{"compound": "orthorhombic Sc3InAl2N6", "space_group": "Amm2", "system": "-1.2% strain applied along the [010] axis", "method": "DFT-PBEsol", "volume [Å³/atom]": 10.5}